DFT results

Ti2TaNb3 [No. 2] by DFT-r2SCAN => zz component of the Ta electric-field-gradient tensor in its principal axis system 3.13 ×10²¹ V/m², EFG asymmetry parameter η at the Ta site 0.59, modulus of the tantalum nuclear quadrupole coupling e²Qq/h 240 MHz, highest-frequency Ta NQR line 49.5 MHz
C14H22Cl4N2NiO10 [No. 2] by r2SCAN+rVV10 => zz component of the N electric-field-gradient tensor in its principal axis system -6.81 ×10²¹ V/m², EFG asymmetry parameter η at the N site 0.08, modulus of the nitrogen nuclear quadrupole coupling e²Qq/h 3.36 MHz, highest-frequency N NQR line 2.59 MHz, zz component of the Ni electric-field-gradient tensor in its principal axis system -3.15 ×10²¹ V/m², EFG asymmetry parameter η at the Ni site 0.60